DFT results

ordered Ta$_{0.5}$Nb$_{0.5}$C (P3m1, No. 156), v$_{\mathrm{Nb}}^{0}$, 36-atom simulation cell by GGA-PBE => D(E) averaged from about 0.4 eV below to about 0.4 eV above E$_{F}$ 0.431 states/eV per atom
MoB4 (Immm), neutral B vacancy, 25-atom cell by GGA-PBE (remark: doubtful: the average over energy may be far from the value at the Fermi level itself, and can even change the other way) => D(E) averaged from about 0.4 eV below to about 0.4 eV above E$_{F}$ 0.237 states/eV per atom
ZrTiHf4S12, sheet by PET-MAD-S 1.6 (machine-learned potential) => alloy formation energy referenced to the corresponding ZrHf$_{2}$S$_{6}$ and TiHf$_{2}$S$_{6}$ sheets 2.508 meV atom⁻¹
GePbSSe (Pmn2$_{1}$, No. 31) by GGA-PBEsol => cell volume per atom 23.9 Å³ per atom